DFT results

1. Bi$_{2}$SeO$_{6}$ (110) surface [Ccce], 5.3-Å-thick slab: PBEsol electron affinity (EA) 3.45 eV
2. MgFe6Ge4, (0001) film, about 13 Å thick (on the ordered crystal's own axes): PBEsol net spin moment 0.89 μ_B/atom
3. Bi$_{5}$SbSe$_{3}$Te$_{6}$ [Cm], 2D form, 2-layer stack: HSE06+D3(BJ) (remark: doubtful) ionization potential (IP) 5.63 eV
4. BeZn4S3Te2 [R3m]: PBEsol atomic volume 21.5 Å^3/atom
5. Mg2Zn3S4Se [Cm], neutral Mg vacancy (next to 3 S and 1 Se), 30-atom cell, from the pure elements: SOGGA11 (remark: doubtful: it includes the strain energy of another functional's geometry) formation enthalpy 5.38 eV
6. corundum-type indium oxide, Bi$_{\mathrm{In}}$, on 1 of 16 sublattice sites: DD-r2SCANH theoretical largest energy gap near the Fermi level 2.729 eV, theoretical E$_{gap}$ (HOMO-LUMO) 2.729 eV; vs experiment: undoped In2O3 (corundum (α), R-3c): optical gap 3.7 eV
7. ScNiSn (110) surface [F$\bar{4}$3m], 8.6-Å-thick slab: r2SCAN theoretical band gap E$_{g}$ 0.00 eV
8. Zn$_{5}$SeTe$_{4}$ (100) surface [I$\bar{4}$m2], 6.4-Å-thick slab: vdW-DF2 ionization potential (IP) 5.49 eV